Computed values

1. AsNa3 (space group P63/mmc), point defect V_Na, Wyckoff position 4f (1/3, 2/3, 0.58), most favorable growth conditions for the defect: r2SCAN with HSE06 band edges (remark: further charges may be stable) defect formation enthalpy with the Fermi energy at midgap 0.71 eV
2. argyrodite Ag8GeS6, point defect V_S, lattice site 4a (0.12 0.27 -0.01), growth environment most favourable for its incorporation: r2SCAN with HSE06 band edges (remark: further charges may be stable) defect formation enthalpy with the Fermi energy at midgap 0.53 eV
3. Mg3O4Zn (space group P4/mmm), point defect Al_Zn, at the chemical potential limit most favorable to the defect: r2SCAN with HSE06 band edges defect formation enthalpy with the Fermi energy at midgap -0.13 eV
4. BaF7P (space group P-1), point defect Ho_Ba, at the chemical potential limit most favorable to the defect: r2SCAN with HSE06 band edges defect formation enthalpy with the Fermi energy at midgap 1.29 eV